{"formula": "4H-SiC", "sg": "P63mc", "case": "Cl on C's site next to P on Si's site, 4H polytype, charge -1, spin 1/2, on the hexagonal site of C and the quasi-cubic site of Si, about C1 symmetry, nucleus: Si with 4 C at 1.88 to 1.90 Å, 2.67 Å from the atom with the most spin", "xc": "PBEsol on HSE06 geometries", "remark": "the isotropic part lacks core polarization", "Fermi-contact hyperfine coupling a for silicon-29 [MHz]": -4.13, "A_dip(²⁹Si) (A∥ = A_iso + 2A_dip) [MHz]": -2.05}